First-principles data

We ran DFT (PBE) on ordered Zr0.6Ti0.4N (R-3m, no. 166) and found that its DOS near E_F (about ±0.4 eV) is 0.383 states/eV per atom.
We ran DFT (PBE) on Nb substituting for Al in CsCl-type AlRu (25% Nb doping) and found that its DOS near E_F (about ±0.4 eV) is 0.546 states/eV per atom.
When TaNbCN (Pm) is calculated with RPBE, the DOS near E_F (about ±0.4 eV) is 0.400 states/eV per atom.
We ran DFT (PBE) on neutral antisite Si on the Ti sublattice in MoSi2Ti (Pmn21, no. 31) (cell size N_atoms = 32) and found that its DOS near E_F (about ±0.4 eV) is 0.582 states/eV per atom.
We ran DFT (PBE) on a neutral Cu vacancy defect in AlCuPt2 (Pmmm, no. 47) (biaxial ε_∥ = +1% on (100) ≡ {110}_tet, 32 atoms/cell) and found that its DOS near E_F (about ±0.4 eV) is 0.274 states/eV per atom.
We ran DFT (PBEsol) on W substituting for Ta in C2TaZr (R-3m, no. 166) (6.25% W doping) (remark: doubtful) and found that its DOS near E_F (about ±0.4 eV) is 0.306 states/eV per atom.
When CGe2Si3 (Cm, no. 8) is calculated with GFN1-xTB (tight binding), the DOS near E_F (about ±0.4 eV) is 0.070 states/eV per atom.
We ran DFT (PBEsol) on a neutral Ti vacancy (site 2 of 2) in Hf2Ti2NbN5 (R3m) (40-atom cell) and found that its DOS near E_F (about ±0.4 eV) is 0.344 states/eV per atom.